sylvite (KCl) by G0W0@r2SCAN -> calculated smallest vertical QP gap minus fundamental QP gap (G₀W₀ without e–h interaction) 0.00 eV
NaAlP₂S₆ (Fdd2, #43) by G0W0@r2SCAN -> calculated smallest vertical QP gap minus fundamental QP gap (G₀W₀ without e–h interaction) 0.06 eV
Li₂ZrTeO₆ (R3, #146) by G0W0@r2SCAN -> calculated smallest vertical QP gap minus fundamental QP gap (G₀W₀ without e–h interaction) 0.35 eV
Y₃AlO₆ (Cmc2₁, #36) by G0W0@r2SCAN -> calculated smallest vertical QP gap minus fundamental QP gap (G₀W₀ without e–h interaction) 0.14 eV
P2Te2O9 (Cc) by G0W0@r2SCAN -> calculated smallest vertical QP gap minus fundamental QP gap (G₀W₀ without e–h interaction) 0.02 eV
C40 CrSi2 (P6222) by G0W0@r2SCAN -> calculated smallest vertical QP gap minus fundamental QP gap (G₀W₀ without e–h interaction) 0.22 eV
α-NaFeO2-type SrHfN₂ (R3̄m, #166) by G0W0@r2SCAN -> calculated smallest vertical QP gap minus fundamental QP gap (G₀W₀ without e–h interaction) 0.65 eV
C6H8N4S (P21/c) by G0W0@r2SCAN -> calculated smallest vertical QP gap minus fundamental QP gap (G₀W₀ without e–h interaction) 0.00 eV